[WC] O4TaTi [Cmmm], substitutional antimony impurity at the tantalum site (Sb_Ta), biaxial ε_∥ = -1% on (100) ≡ {110}_tet, doping level 1/4 (remark: doubtful: it includes the strain energy of another functional's geometry): substitution energy E_sub = 5.04 eV
[DFT (PBEsol)] PtSiTi [Pnma], substitutional indium impurity at the silicon site (In_Si), sublattice concentration 1/8: substitution energy E_sub = 2.51 eV
[PBE+D3(BJ)] CdHgI4 [P-4m2], substitutional sulfur impurity at the iodine site (S_I) (next to 2 Cd), sublattice concentration 1/16: substitution energy E_sub = 1.90 eV
[r2SCAN meta-GGA] Cd3HgS6Zn2 [Cm], substitutional magnesium impurity at the cadmium site (Mg_Cd) (site 2 of 3), sublattice concentration 1/9: substitution energy E_sub = -1.77 eV
[PET-OMat-S (machine-learned potential)] GeSi3 [P-4m2], substitutional cobalt impurity at the silicon site (Co_Si) (next to 4 Si), sublattice concentration 1/24: substitution energy E_sub = 1.80 eV
[PBE+D3(BJ)] zinc-blende AlP [F-43m], S substituting for P, 1 in 27 (remark: doubtful: it includes the strain energy of another functional's geometry): substitution energy E_sub = -0.14 eV
[PET-MAD-S 1.6 (machine-learned potential)] AlAs4Ga3 [Pmm2], substitutional indium impurity at the gallium site (In_Ga) (site 2 of 2), sublattice concentration 1/12: substitution energy E_sub = 0.25 eV
[DFT (PBEsol)] C11b tungsten silicide, substitutional vanadium impurity at the tungsten site, sublattice concentration 1/9: substitution energy E_sub = -0.36 eV
[DFT (PBEsol)] scandium orthoaluminate [R3c], substitutional tin impurity at the aluminum site (Sn_Al), sublattice concentration 1/8: substitution energy E_sub = 6.40 eV
[SCAN] AlIn3O6 [R3], substitutional silicon impurity at the aluminum site (Si_Al), sublattice concentration 1/4 (remark: doubtful: it includes the strain energy of another functional's geometry): substitution energy E_sub = 2.35 eV
[DFT-LDA] wurtzite aluminium nitride [P63mc], substitutional germanium impurity at the aluminum site (Ge_Al), sublattice concentration 1/18: substitution energy E_sub = 4.99 eV
[SevenNet-l3i5 (machine-learned potential)] calcite-type gallium orthoborate, substitutional germanium impurity at the boron site (Ge_B), sublattice concentration 1/8: substitution energy E_sub = 4.24 eV